Simulation summary

Within DFT-LDA, cubic palladium diselenide (+2.4% uniaxial deformation along [001]) is found to have a density of states within about 0.4 eV of the Fermi energy of 0.553 states/eV per atom. Within GGA-PBE, Zn3Al2Ge3N8 (Cmm2, #35) (+2.25% equibiaxial strain in (001)) is found to have a density of states within about 0.4 eV of the Fermi energy of 0.020 states/eV per atom. Ta2NbN3 (Imm2) (+3.6% uniaxial strain along [001], other dimensions held) was studied in GGA-PBEsol, where its density of states within about 0.4 eV of the Fermi energy equals 0.088 states/eV per atom, its ΔE vs. the undeformed cell equals 25.91 meV/atom and its uniaxial stress (+ tensile, − compressive) equals 21.26 GPa. Within RPBE, Ti2CoNi3Si6 (Amm2, #38) (+3% uniaxial deformation along [001]) is found to have a density of states within about 0.4 eV of the Fermi energy of 0.328 states/eV per atom. WTiV2O8 (C2/m, #12) was studied in GGA-PBE, where its density of states within about 0.4 eV of the Fermi energy equals 0.516 states/eV per atom, its spin polarization ratio near the Fermi energy equals 73.52 % and its maximum local spin moment equals 1.501 μ_B. Cr5S8 (P-3m1) (at 2 GPa) was studied in r2SCAN+rVV10, where its density of states within about 0.4 eV of the Fermi energy equals 0.330 states/eV per atom, its spin polarization ratio near the Fermi energy equals 84.13 % and its maximum local spin moment equals 2.935 μ_B. Rb4Au7Sn2 (R-3m) was studied in GGA-PBEsol, where its density of states within about 0.4 eV of the Fermi energy equals 0.252 states/eV per atom. FePt3 (P4/mmm, #123) was studied in GGA-PBEsol, where its density of states within about 0.4 eV of the Fermi energy equals 0.948 states/eV per atom and its maximum local spin moment equals 3.225 μ_B. Experimentally, FePt3 (Cu3Au type, Pm-3m) has an ordered moment of 3.3 μB (for Fe, atomically ordered, neutron diffraction). AgNaO (P4/mmm, #123) (2.5 GPa) was studied in GGA-PBE (remark: doubtful), where its density of states within about 0.4 eV of the Fermi energy equals 0.092 states/eV per atom. Within GGA-PBEsol, Hf3Si4Ge7 (Cm, #8) is found to have a density of states within about 0.4 eV of the Fermi energy of 0.418 states/eV per atom. TaSi2CGe2 (P3m1, #156) was studied in GGA-PBE, where its density of states within about 0.4 eV of the Fermi energy equals 0.378 states/eV per atom. MoTa3O8 (Cm, #8) (6 GPa) was studied in GGA-PBEsol, where its density of states within about 0.4 eV of the Fermi energy equals 0.226 states/eV per atom. Within GGA-PBEsol, MoFe2Al (I4/mmm, #139) (+2.25% equibiaxial strain in (001)) is found to have a density of states within about 0.4 eV of the Fermi energy of 0.677 states/eV per atom, a maximum local spin moment of 1.136 μ_B, a ΔE vs. the undeformed cell of 13.77 meV/atom and an avg. in-plane stress (+ = tension) of 8.129 GPa. ordered TiMo0.5W0.5Si4 (C222, #21) was studied in PW91, where its density of states within about 0.4 eV of the Fermi energy equals 0.360 states/eV per atom. NdGa3 (Pm-3m, #221) was studied in PBEsol+U, where its density of states within about 0.4 eV of the Fermi energy equals 0.394 states/eV per atom and its maximum local spin moment equals 2.856 μ_B. Within rev-vdW-DF2, ordered TiSnS2.5Se1.5 (Pm, #6) (-0.8% uniaxial deformation along [100]) is found to have a density of states within about 0.4 eV of the Fermi energy of 0.300 states/eV per atom, a ΔE vs. the undeformed cell of 0.460 meV/atom and a uniaxial stress (+ tensile, − compressive) of -0.766 GPa.